First-principles data

YI (P$\bar{6}$m2, #187) | r2SCAN+rVV10 | crystallographic density D$_x$ 6.21 g/cc | atomization energy per atom 3.89 eV per atom | Fermi-level density of states 0.106 per eV per atom
Ti$_2$Cu$_2$In (P4/mbm, #127) | r2SCAN meta-GGA | average volume per atom 15.6 Å³ per atom
NbI2Br2 (Immm) | r2SCAN+D4 | average volume per atom 33.5 Å³ per atom
ordered Ba$_{0.5}$Sr$_{0.5}$IrSn (P4/nmm, #129) | r2SCAN meta-GGA | bulk elastic modulus 46 GPa
Ni$_4$CuAl$_3$ (R$\bar{3}$m, #166) | DFT (PBE) | magnetic moment per atom 0.00 Bohr magnetons per atom
K$_2$Fe$_3$S$_4$ (Ibam, #72) | r2SCAN meta-GGA | highest magnetic moment on any atom 3.27 μB | saturation magnetisation μ_0M_s 0.00 T | energy of the lowest non-ferromagnetic order relative to the ferromagnetic state -113 meV per magnetic atom
La$_2$MnVO$_6$ (R$\bar{3}$, #148) | r2SCAN+rVV10 | energy of the lowest non-ferromagnetic order relative to the ferromagnetic state 6.3 meV per magnetic atom
MgPtSi (Pnma, #62) | r2SCAN meta-GGA | bulk elastic modulus 132 GPa
Ni$_2$MnGe (I4/mmm, #139) | r2SCAN meta-GGA | average volume per atom 12.1 Å³ per atom
BaZnSn (P6$_3$/mmc, #194) | r2SCAN meta-GGA | crystallographic density D$_x$ 5.61 g/cc | energy above the lowest-energy combination of other phases -22 meV atom⁻¹ | atomization energy per atom 2.89 eV per atom | Fermi-level density of states 0.16 per eV per atom
FrFeMo2O8 (Pnma) | r2SCAN+U | average volume per atom 16.8 Å³ per atom
PrMn$_2$Sb$_3$O$_{12}$ (P2, #3) | r2SCAN meta-GGA | enthalpy of formation -1.99 eV per atom
LiMn$_3$Fe$_3$P$_4$ (P$\bar{6}$m2, #187) | r2SCAN meta-GGA | highest magnetic moment on any atom 2.81 μB | saturation magnetisation μ_0M_s 0.89 T | unsigned degree of spin polarisation at E$_F$ 73 % | energy of the lowest non-ferromagnetic order relative to the ferromagnetic state 9 meV per magnetic atom
Nb$_2$Br$_7$F$_3$ (C2, #5) | r2SCAN+rVV10 | crystallographic density D$_x$ 3.93 g/cc | atomization energy per atom 3.92 eV per atom
H$_3$IO$_2$ (Cm, #8) | r2SCAN+D4 | enthalpy of formation -0.77 eV per atom
V$_2$SIBr (P2/m, #10) | r2SCAN+rVV10 | average volume per atom 22.9 Å³ per atom
LiLaAu$_4$O$_8$ (I$\bar{4}$, #82) | r2SCAN meta-GGA | magnetic moment per atom 0.00 Bohr magnetons per atom
URh3B2 (#191) | DFT (PBE) | crystallographic density D$_x$ 11.89 g/cc | energy above the lowest-energy combination of other phases 17 meV atom⁻¹ | atomization energy per atom 6.52 eV per atom | Fermi-level density of states 1.08 per eV per atom
C$_4$H$_{10}$TeS$_2$Br$_4$ (P1, #1) | r2SCAN+D4 | theoretical E$_g$ 2.48 eV
Cs$_3$MnCl$_5$ (P6$_3$/mcm, #193) | r2SCAN+rVV10 | magnetic moment per atom 0.00 Bohr magnetons per atom
In$_2$W$_3$O$_{12}$ (R3, #146) | DFT (PBE) | theoretical E$_g$^dir 4.09 eV
RbNa$_2$ScF$_6$ (P2$_1$, #4) | r2SCAN meta-GGA | theoretical E$_g$ 7.72 eV
KPt$_4$P (C2/m, #12) | r2SCAN meta-GGA | magnetic moment per atom 0.00 Bohr magnetons per atom
CuAlCl$_4$ (I$\bar{4}$, #82) | r2SCAN+rVV10 | enthalpy of formation -1.44 eV per atom